Calculated properties

[DFT-PBEsol] Ca2Au9Sn [C2/m]: density of states within about 0.4 eV of the Fermi level = 0.373 states/eV per atom
[PET-OMat-S (machine-learned potential)] MnPdNiGa [I-4m2]: volume = 13.5 Å³/atom
[vdW-DF3-opt2] Ba2PtCu [R3m]: density of states within about 0.2 eV of the Fermi level = 0.890 states/eV per atom
[r2SCAN+SOC] TiNbAu (001) [P4/nmm], 9.2 Å film (remark: doubtful: it includes the strain energy of another functional's geometry): surface energy = 1.59 J/m2